Task: estimate the LDA result for the (100) surface of YSc4N5 (I4/m) (10.8 Å film).
Answer: ionization potential 3.86 eV

Task: estimate the BEEF-vdW result for La2NBi(100) (P4/nmm, No. 129) (4.8 Å film).
Answer: ionization potential 3.40 eV

Q: What does HISS give for GaZn2NO2(100) (Cmc21, No. 36) (9.6 Å film)?
A: The ionization potential is 6.74 eV.

Task: estimate the HSE06 result for a 2D sheet of CrCu2S4 (I-42m, No. 121) (1 layer).
Answer: ionization potential 5.97 eV

Q: What does PBEsol give for the (11-20) surface of MgCd2Hg2Te5 (R3m) (6.9 Å film)?
A: The ionization potential is 5.16 eV.

Task: estimate the HSE06 result for a sheet of In2PbF4 (I4/mmm) (2 layers).
Answer: ionization potential 4.83 eV

Task: estimate the HISS result for Ag2NaCl3(100) (I4/mmm, No. 139) (7.8 Å film).
Answer: ionization potential 6.89 eV

Q: What does r2SCAN give for a 2D sheet of Hf2S3Te (C2/m, No. 12) (3 layers) (remark: doubtful)?
A: The ionization potential is 5.22 eV.

Task: estimate the LDA result for a 2D sheet of ThOHCl (R-3m, No. 166) (1 layer).
Answer: ionization potential 7.98 eV

Q: What does r2SCAN give for a neutral S vacancy (site 2 of 9) in a sheet of HfSn4S9Se (30-atom cell)?
A: The ionization potential is 5.70 eV.

Q: What does N12-SX give for antimony on the selenium site in a sheet of Mg2SeI2 (1 in 7)?
A: The ionization potential is 6.00 eV.

Q: What does HSE03 give for AlGaAsSb(11-20) (R3m, No. 160) (4.2 Å film)?
A: The ionization potential is 5.55 eV.

Q: What does LDA give for In5NP4(11-20) (R3m, No. 160) (8.1 Å film)?
A: The ionization potential is 5.47 eV.

Q: What does PBEsol give for Mg5Se4Te(100) (I-4m2, No. 119) (4.3 Å film)?
A: The ionization potential is 5.69 eV.

Task: estimate the AM05 result for ZnCd4Se2Te3(11-20) (R3m, No. 160) (8.8 Å film).
Answer: ionization potential 5.44 eV

Q: What does r2SCAN+D3(BJ) give for MgNaRbO2(001) (C2/c, No. 15) (4.6 Å film)?
A: The ionization potential is 3.44 eV.

Q: What does PBEsol give for the (110) surface of Ag2HgGeS2Te2 (Fmm2) (9.0 Å film) (remark: doubtful: the cells may differ in a second way, such as a distortion that only some of them made, so their differences needn't come from the stated change)?
A: The ionization potential is 5.18 eV.

Q: What does HSE06+D3 give for a sheet of Hf2SnSe6 (P-31m) (2 layers)?
A: The ionization potential is 6.36 eV.

Q: What does r2SCAN give for Zn2Cs2STe2(110) (C2/m, No. 12) (4.1 Å film)?
A: The ionization potential is 4.29 eV.

Q: What does LDA give for the (001) surface of SrGeN2 (P21/c) (10.5 Å film)?
A: The ionization potential is 3.54 eV.

Q: What does HISS give for the (001) surface of SrHN (Cmcm) (16.3 Å film)?
A: The ionization potential is 3.55 eV.

Q: What does SOGGA give for NiY2F8(110) (C2/m, No. 12) (5.5 Å film)?
A: The ionization potential is 5.51 eV.

Q: What does r2SCAN give for La2BaO2(101) (I4/mmm, No. 139) (4.1 Å film)?
A: The ionization potential is 2.23 eV.

Q: What does r2SCAN+D3(BJ)-ATM give for the (100) surface of Fr2TaOCl5 (I4mm) (14.2 Å film)?
A: The ionization potential is 6.97 eV.

Task: estimate the WC result for a neutral Te vacancy in a sheet of TeAsCl (36-atom cell) (remark: doubtful).
Answer: ionization potential 5.93 eV

Q: What does r2SCAN give for the (010) surface of LiCNS (Pnma) (9.1 Å film)?
A: The ionization potential is 6.32 eV.

Task: estimate the rev-vdW-DF2 result for the (11-20) surface plane of cesium dibromoiodate(I) (CsIBr2) (R-3m, No. 166) (12.8 Å film).
Answer: ionization potential 6.02 eV

Q: What does HSE06 give for BiLaO4(001) (C2/c, No. 15) (10.3 Å film)?
A: The ionization potential is 6.68 eV.

Task: estimate the r2SCAN+D3(BJ) result for CaLi2Br4(110) (C2/m, No. 12) (12.1 Å film).
Answer: ionization potential 7.31 eV

Q: What does r2SCAN+D3(BJ)-ATM give for the (100) surface plane of cesium tetrafluoroantimonate (CsSbF4) (C2, No. 5) (11.3 Å film)?
A: The ionization potential is 7.03 eV.

Task: estimate the PBEsol result for the (001) surface plane of lead(IV) oxide (PbO2) (Pnma, No. 62) (14.1 Å film) (remark: doubtful: the cells may differ in a second way, such as a distortion that only some of them made, so their differences needn't come from the stated change).
Answer: ionization potential 7.89 eV

Q: What does r2SCAN give for Ga3InN3As(010) (Cm, No. 8) (5.2 Å film)?
A: The ionization potential is 5.42 eV.